First-principles data

DFT (PBEsol) gives the band of the antisymmetric Si-Cl stretch of Cl bonded to Si (mixed with the skeletal bend at Si bonded to C, two Cl and O; one mode per cell) at the reacting site after the step O-H* + Si(nPr)Cl3 → O-Si(nPr)Cl2* + HCl on OH-terminated amorphous SiO2 (4.1 OH nm⁻²) (computational cell 1.5 nm² in area) (remark: such values missed their lab check in r2SCAN+rVV10; one small patch, and a learned potential made the glass; the product may have lower forms) a harmonic frequency of 554 1/cm.
DFT (PBEsol) gives the band of the antisymmetric N-H stretch of weakly hydrogen-bonded NH2 bonded to Si (one mode per cell) at the reacting site after the step N-H* + SiMe3(NMe2) → N-SiMe3* + HNMe2 on Si(100)-(2×1), with one NH2 and one H on each dimer, and every NH2 on the same side of the row (1.2 nm² cell) (remark: the product may have lower forms) a harmonic frequency of 3475 1/cm.